First-principles data

At the r2SCAN+rVV10 level, polar o-ZrO₂ with 6.25% of the cations replaced by Ge (biaxially strained (+1%) (001) film, single Zr₃₀Ge₂O₆₄ SQS, coherent polarization reversal, O-crossing path through Pbcm (cation planes traversed)) shows a volume per cation site (at the transition state) of 33.25 Å³ and a calculated band gap (at the transition state) of 3.77 eV.
At the r2SCAN ΔSCF on r2SCAN+rVV10 geometries level, an O atom (bonded to C, and to Al and Ru of the surface) of intact adsorbed EtCOOH on clean (110)-oriented RuAl surface (coverage 1.00 × 10¹⁴ cm⁻²) (remark: its lab check passed, but had no case like this) shows a core-level O 1s binding energy (from the Fermi level, calibrated to one measured line) of 531.37 eV.
According to PBE0-D3(BJ)/SMD//B3LYP-D4, Si–N bond cleavage in the silicon nitride cluster model Si(NHSiH₃)₂F-NHSiH₃ by two HF molecules in aqueous solution (microsolvated by 3 additional H2O, c(preassociated etchant) = 1 mol/L, associative path) (remark: this method missed its lab check; ωB97M-V's Si-N barriers are far below those from measured etch rates) has a Gibbs energy barrier at 25 °C (largest rise from the reactants or any minimum reached first) of 52.1 kJ/mol and a log10 of the Eyring rate per bond in s⁻¹ (25 °C, 1 mol/L of preassociated etchant) of 3.7.
At the a collision-limit estimate on ωB97M(2)//PBE0-D3(BJ) level, the gas-phase reaction BCl2(OMe) → BCl(OMe) + Cl (remark: not checked against measurements) shows a log10 of an upper bound on the high-pressure rate constant in s⁻¹ (200 °C) of -38.4, a log10 of an upper bound on the high-pressure rate constant in s⁻¹ (300 °C) of -28.7 and a log10 of an upper bound on the high-pressure rate constant in s⁻¹ (400 °C) of -21.9.
At the GGA-PBEsol level, WSi₂ [I4/mmm, no. 139] (C11b-type, sheared along [1-11] on the (110) plane, remaining stresses relaxed to zero) (remark: the same calculation in r2SCAN missed its lab check) shows an ideal shear strength (first peak of the true stress) of 28.6 GPa.
According to r2SCAN+rVV10, H2 adsorbed on a full inhibitor layer of acetic acid (bound by AcOH + OH* → C2H3O2* + H2O; 5.4 per nm²) on amorphous Al₂O₃ film surface with an areal OH density of 7.2/nm² (in-plane cell area 1.11 nm²) (remark: one patch of a glass that a learned potential made; the reference surface relaxed to a lower form; the slab has a lower form) has a shortest distance from the molecule's H to the surface's O of 2.73 Å and a net Bader charge of the adsorbed molecule of 0.00 e.
According to CCSD(T)//PBE0-D3(BJ), the gas-phase reaction Mo(NH2)5 → Mo(NH2)4 + NH2 (remark: not checked against measurements) has a bond dissociation enthalpy at 298 K of 263.8 kJ/mol.
At the scalar-relativistic LDA level, an isolated pair of neutral Ti and Br atoms (lowest electronic state found, relative to the separate atoms) (remark: not checked against measurements) shows an interaction energy (0.25 Å apart) of 8250.7 eV, an interaction energy (0.3 Å apart) of 5383.1 eV, an interaction energy (0.35 Å apart) of 3725.9 eV, an interaction energy (0.4 Å apart) of 2601.3 eV, an interaction energy (0.45 Å apart) of 1817.9 eV and an interaction energy (0.5 Å apart) of 1308.5 eV.